Calculated properties

Ge1 Pt1 S1 (space group P2₁3, no. 198) by HSE06 → calculated band gap 1.54 eV
Ba2 Ca1 O3 (space group C2/c, no. 15) by r²SCAN → calculated band gap 3.73 eV